compound  symmetry  system  theory  result  measured
LaIrIn5  No. 123  platinum replacing iridium, 1 of 4 replaced  GGA-PBE  DOS within ~0.4 eV of EF 0.358 states/eV per atom  -
FeCoB2  No. 31  -  PET-OMat-S (machine-learned potential)  average volume per atom 8 Å³ per atom  -
rutile-type silica(001)  -  film 5.4 angstroms in thickness  non-SCC DFTB (tight binding)  surface formation energy 0.4 J m⁻²  SiO2 (phase not stated): mean surface energy = 0.287 J/m² (surface free energy in vacuo)
BaZnAsF  P4/nmm  (100) surface, 6.3 Å film  GGA-PBEsol  mean nearest-neighbour (NN) spacing 2.496 Å; slab thickness d between the centres of the outermost atoms 4.539 Å; shortest interatomic distance d_min 2.411 Å  -